We ran DFT (LDA) on an anatase cell of 16 TiO2 units with 1 Mg and 1 W occupying Ti positions (most stable configuration found, fully relaxed cell) (remark: the same calculation in r2SCAN+rVV10 missed its lab check; these methods wrongly put other TiO2 phases below rutile) and found that its energy relative to the rutile phase is 1.9 meV per formula unit.
We ran DFT-PBEsol on an anatase cell of 16 TiO2 units with 1 Y and 1 Sb occupying Ti positions (most stable configuration found, fully relaxed cell) (remark: the same calculation in r2SCAN+rVV10 missed its lab check; the rutile cell can't hold a distortion that may lower it; these methods wrongly put other TiO2 phases below rutile) and found that its energy relative to the rutile phase is -39.0 meV per formula unit.
We ran DFT (LDA) on TiO2:Gd,F (α-PbO2 structure, 1 Gd_Ti and 1 F_O per cell of 16 f.u.) (most stable configuration found, fully relaxed cell) (remark: the same calculation in r2SCAN+rVV10 missed its lab check; the rutile cell can't hold a distortion that may lower it; the α-PbO2-type cell is partly reconstructed; these methods wrongly put other TiO2 phases below rutile; the α-PbO2-type cell's phonons weren't tested) and found that its energy relative to the rutile phase is -47.0 meV per formula unit.
We ran DFT (LDA) on (Bi, Ta) co-doped TiO2 in the α-PbO2 structure (1 Bi and 1 Ta on Ti sites per 16 f.u.) (most stable configuration found, fully relaxed cell) (remark: the same calculation in r2SCAN+rVV10 missed its lab check; the rutile cell can't hold a distortion that may lower it; these methods wrongly put other TiO2 phases below rutile; the α-PbO2-type cell's phonons weren't tested) and found that its energy relative to the rutile phase is -52.3 meV per formula unit.